bare Co(0001), reaction WF5* → WF4* + F* (further dissociation; following WF6 → WF5* + F*; the grafted W is bonded to five Co of the surface), 0.84 nm² cell by RPBE//r2SCAN+rVV10 (remark: not checked against measurements) → reaction energy (ΔE_rxn) -0.44 eV, reaction energy for forming the product at the most favorable site found -0.49 eV
bare, unpassivated (-111) surface of the monoclinic polymorph of HfO2, O atom (bonded to C) of intact adsorbed CO, adsorbed at an areal density of 0.76/nm² by r2SCAN ΔSCF on r2SCAN+rVV10 geometries (remark: its lab check passed, but had no case like this; less sure, as electrons probably drifted into a level that the hole pulls down) → O 1s core ionization energy (relative to the vacuum level of the surface with no adsorbate, calibrated using one experimental peak) 540.75 eV, ΔBE(O 1s) vs. the substrate peak 5.27 eV, O 1s final-state shift vs. the substrate line 1.52 eV
α-cristobalite SiO2(101) with single silanols (one OH per surface Si) at 4.9 per nm², reaction O-ZnMe* + H → O-Zn(CH2)* + H2 (hydrogen abstraction by a radical; following O-H* + ZnMe2 → O-ZnMe* + CH4; the grafted Zn is bonded to one O of the surface), 1.63 nm² supercell by transition-state theory on rev-vdW-DF2//r2SCAN+rVV10 (remark: not checked against measurements) → log10 of the reaction rate per free site in s⁻¹ from the gas at 1 Torr and 100 °C 4.4, log10 of the reaction rate per free site in s⁻¹ from the gas at 1 Torr and 200 °C 4.4, log10 of the reaction rate per free site in s⁻¹ from the gas at 1 Torr and 300 °C 4.4, log10 of the reaction rate per free site in s⁻¹ from the gas at 1 Torr and 400 °C 4.5
gaseous GeH(NH2)3 by ωB97X-D3(BJ) → permanent dipole moment 1.08 D
free-standing (111) slab of polar orthorhombic (Pca21) ZrO2 with 6 cation layers, c-axis polarization, per 46 Å² cell: 1 extra OH⁻ on the positive side, 1 extra H⁺ on the negative side by one-shot HSE06 on r2SCAN+rVV10 orbitals and geometries (remark: not checked against measurements; sensitive to the arrangement of H; the k-mesh can miss a band edge) → IE (positive polar face) 7.30 eV, ionisation energy I of the surface with negative bound charge 6.86 eV, electron affinity (EA) on the face with positive polarisation charge 1.99 eV, electron affinity of the negative polar surface 1.55 eV, calculated bandgap (counting any surface states) 5.31 eV
bare Au(111), ordered monolayer of the phosphonic acid C4H11O3P (R-PO(OH)2 → RPO3* + H2, R = butyl), 4.58 molecules per nm², 1 per cell by r2SCAN+rVV10 on rev-vdW-DF2 geometries (remark: this kind of calculation missed its lab check; such changes were mostly too negative; without the herringbone reconstruction) → work function change upon coating 0.29 eV
GaAlAs2 (P-4m2) with Si on 3.12% of the As sites (6.8×10²⁰ cm⁻³), ordered alloy, periodic array of neutral dopants, at the undoped r2SCAN lattice, no spin-orbit coupling by HSE06 on r2SCAN geometries (remark: this method missed its lab check) → optical bandgap increase with EF lowered rigidly in the undoped host bands to give the same hole count 0.254 eV, conductivity effective mass of the undoped host with the same number of holes in the rigid-band model 0.470 m_e, ħω_p (unscreened, undoped host in the RBA, equal hole density) 1.42 eV
surface reaction Ir(CH2CHCH2)(CO)3_ads → Ir(CO)3_ads + CH2CHCH2_ads on Ir(211) with an O precoverage of 7.7 × 10¹⁴ atoms/cm², supercell area of 1.82 nm² by rev-vdW-DF2 (remark: this method missed its lab check on clean surfaces' barriers; the barrier may be too high, as the path starts above the reactants' lowest state; a lower path may have been missed) → transition-state energy relative to the gas-phase reactant -1.31 eV
AlN, nearest-neighbor B_{Al}–Hf_{Al} pair, net charge -1 e by r2SCAN (remark: such values missed their lab check; the ground state's spin is unsure) → N 1s initial-state CLS (binding-energy scale, perfect-crystal reference) of one atom at a distance of 3.3 Å from the defect centre -0.42 eV, N 1s initial-state CLS (binding-energy scale, perfect-crystal reference) of one atom at a distance of 3.4 Å from the defect centre 0.11 eV, N 1s initial-state CLS (binding-energy scale, perfect-crystal reference) of one atom at a distance of 3.8 Å from the defect centre -0.61 eV, N 1s initial-state CLS (binding-energy scale, perfect-crystal reference) of one atom at a distance of 3.9 Å from the defect centre -2.15 eV, N 1s initial-state CLS (binding-energy scale, perfect-crystal reference) of one atom at a distance of 5.5 Å from the defect centre -0.52 eV, N 1s initial-state CLS (binding-energy scale, perfect-crystal reference) of one atom at a distance of 5.9 Å from the defect centre -0.53 eV
rutile TiO2 (P4_2/mnm, #136), Tc_{Ti}, spin magnetic moments of 3 and 2 μB in charge states 0 and -1, respectively by DD-r2SCAN (remark: depends on the cell's size) → ΔQ (0/-1) 2.14 amu^½ Å, ΔR_max between charge states 0 and -1 0.15 Å
amorphous-phase Ga2O3, Ga atom (bonded to 4 O; 3.08 Å from the defect) at interstitial H (charge -1; as H on metal; nearest metals Ga at 1.6 Å, Ga at 2.0 Å, Ga at 3.1 Å, Ga at 3.6 Å and Ga at 3.6 Å) by HSE06 on r2SCAN geometries (remark: such values missed their lab check; a learned potential made the glass; usually not the lowest form at this charge) → ⁷¹Ga NMR quadrupolar coupling parameter C_Q -21.5 MHz
rutile GeO2 (P42/mnm), Au on Ge's site, charge -1, spin 1, about D2h symmetry, nucleus: O with 2 Ge at 1.82 to 1.84 Å and 1 Au at 2.08 Å, 2.08 Å from the atom with the most spin, mean of 4 alike by HSE06 → ¹⁷O Fermi contact term -50.0 MHz, axial component of the ¹⁷O hyperfine tensor, (A∥ − A_iso)/2 -13.5 MHz, electric quadrupole interaction constant eQV_zz/h of O-17 8.31 MHz, asymmetry parameter of the electric-field-gradient (EFG) tensor 0.43, atomic spin population (Voronoi partitioning) 0.151 electrons, net s-electron spin within the atom's projector augmented-wave sphere 0.012 electrons
2H-WSe2 (P63/mmc), N on Se's site next to a vacancy of Se, 2H polytype, at the measured lattice, charge -1, C1 symmetry, local vibrational mode: the highest of 4 by r2SCAN (remark: the ground state's spin is unsure) → proportion of the vibrational mode's kinetic energy localised on the nitrogen of the defect 0.97, mode KE fraction on one W (2.01 Å from defect N) 0.02, polar angle θ of the displacement relative to c (defect N) 74 °
reaction AlH(N(CH3)2)2* → Al(N(CH3)2)2* + H* on Al-terminated Ni2Al3(10-11) by RPBE//rev-vdW-DF2 (remark: this method puts whole depositions too far uphill) → ΔE_rxn (species adsorbed separately) 0.30 eV
diffusion of the W vacancy along the (211) twin boundary in C11b WSi2 by RPBE (remark: not checked against measurements; may depend on the cell's width) → defect segregation energy, E_seg, from the WSi2 bulk to the boundary (negative for attraction) -0.35 eV
Hf(NMe2)4 adsorbed on amorphous Si3N4 with 4.3 F and 4.3 NH per nm², adsorbed as the whole molecule, 0.86 per square nanometre by RPBE-D3//r2SCAN+rVV10 (remark: not checked against measurements; one small patch, and a learned potential made the glass; the surface is metastable, as it has a lower form) → adsorbate binding energy Eb (more negative = stronger binding) -1.26 eV